DFT results

Formula & Symmetry & System & Method & Result \\
\hline
RhBO$_3$ & R$\bar{3}$c & electrons & HSE06 + spin-orbit coupling & S (900 K, doping 1e+18 cm⁻³) -835 μV K⁻¹; S (900 K, doping 1e+19 cm⁻³) -636 μV K⁻¹; S (900 K, doping 1e+20 cm⁻³) -439 μV K⁻¹; S (900 K, doping 1e+21 cm⁻³) -245 μV K⁻¹ \\
NaAl(PO4)F & C2/c & electrons & r2SCAN + spin-orbit coupling & S (900 K, doping 1e+18 cm⁻³) -542 μV K⁻¹; S (900 K, doping 1e+19 cm⁻³) -346 μV K⁻¹; S (900 K, doping 1e+20 cm⁻³) -162 μV K⁻¹ \\